DFT results

La3Ni7Rh2 (space group R-3m) by r²SCAN → net spin moment 0.19 μB per atom
Cs2Rb2PuO6 (space group C2/m) by r²SCAN → formation energy relative to the convex hull 106 meV atom⁻¹, E_coh 4.06 eV atom⁻¹, density 5.03 g/cm3, formation enthalpy with spin-orbit coupling -2.030 eV atom⁻¹
Sr8Sb5Te (space group I-4) by r2SCAN+rVV10 → Te 5p PDOS per atom integrated over occupied states 5.3, occupied Te 5p band center relative to the Fermi level -2.44 eV
HfTi3P4 (space group P3m1) by r²SCAN → shear modulus G 95.8 GPa, Young modulus 236 GPa, Poisson coefficient 0.23, density 5.74 g/cm3, incompressibility K 145 GPa, A^U 0.48
Ca3Zn2Si4 (space group C2/m) by r²SCAN → bare Drude plasma energy 2.72 eV, unscreened plasma energy (minimum over polarisation directions) 1.29 eV, lowest plasmon excitation energy 13.94 eV, solar-weighted absorptance of an optically thick sample 56 %, luminous transmittance of a 10 nm thick film 29 %, width of the photon-energy range with hyperbolic dispersion 0.14 eV
EuZn2As2 (space group P-3m1) by r²SCAN → Drude plasma energy ħΩ_p 1.05 eV, vF,rms 3.27 ×10⁵ m/s, ρ0λ product 165 ×10⁻¹⁶ Ω m², minimum plasma frequency 0.52 eV, plasma frequency along the direction where it is highest 1.23 eV, ρ0λ along the best axis 126 ×10⁻¹⁶ Ω m²
BaCuGa3 (space group Cmcm) by r²SCAN → electronic DOS at the Fermi energy 0.38 per eV per atom
Ca2YPt (space group Amm2) by r²SCAN → reflectivity at 450 nm 50 %, reflectivity at 550 nm 61 %, reflectivity at 633 nm 66 %, reflectivity at 650 nm 67 %